First-principles data

bare Mo(110), surface Mo atom (bonded to 10 Mo, and to Cl and Si of the adsorbate; 0.1 Å above the adsorbate-free surface's top heavy atom; one of 3 alike) beside reacted SiMeCl3 (split into CH3Si (on Mo) and 3 × Cl (on Mo)), coverage 0.89 per nm² | r²SCAN+rVV10 (remark: other products may be lower) | length of the shortest molybdenum–molybdenum bond 2.65 Å | maximum bond distance r_max(Mo–Mo) 3.20 Å | substrate–adsorbate bond distance d(Mo–Cl) 2.54 Å | substrate–adsorbate bond distance d(Mo–Si) 2.75 Å